Computed values

Crystal & System & Theory & Remark & Increase in infrared intensity per cell (equivalent single line of the same height) [km/mol] \\
\hline
amorphous SiO2 surface carrying 4.1 × 10¹⁴ OH/cm² & gain peak (mostly the O-H stretch of weakly hydrogen-bonded OH bonded to Si) in the infrared difference spectrum (after less before, reacting groups only, field normal to the surface, 20 cm-1 line width) of the step O-H* + SiH2I2 → O-SiH2I* + HI, 1.5 nm² per periodic cell & r2SCAN+rVV10 & not checked against measurements; one small patch, and a learned potential made the glass; the product may have lower forms & 10 \\
dimerized Si(100) slab (2×1 reconstruction, one terminal H per dimer atom) & gain peak (mostly the antisymmetric deformation of CH3 bonded to C) in the infrared difference spectrum (after less before, reacting groups only, field normal to the surface, 20 cm-1 line width) of the step Si-H* + Si(nPr)Cl3 → Si-Si(nPr)Cl2* + HCl, 1.2 nm² per periodic cell & r2SCAN+rVV10 & not checked against measurements; this method's intensities are noisy on Si and Ge, and weak ones by twofold or more; the product may have lower forms & 4.5 \\